Within r²SCAN+rVV10, BaHg2O2 (space group C2/m) is found to have a mass per unit volume of 7.73 g/cm^3, a formation energy with respect to competing phases of 57 meV/atom and a cohesive energy of 3.26 eV/atom.

Within DFT-r2SCAN, LiRuGa2 (space group Fm-3m) is found to have a mass per unit volume of 7.61 g/cm^3, a formation energy with respect to competing phases of 50 meV/atom, a cohesive energy of 3.74 eV/atom and a Fermi-level density of states of 0.39 per eV per atom.

Mg2RhSn (space group F-43m) was studied in DFT-PBEsol, where its mass per unit volume equals 6.48 g/cm^3 and its Fermi-level density of states equals 0.36 per eV per atom.

Ni2BeSi (space group Fm-3m) was studied in DFT-PBE, where its mass per unit volume equals 6.36 g/cm^3, its formation energy with respect to competing phases equals -38 meV/atom, its cohesive energy equals 4.97 eV/atom and its Fermi-level density of states equals 0.42 per eV per atom.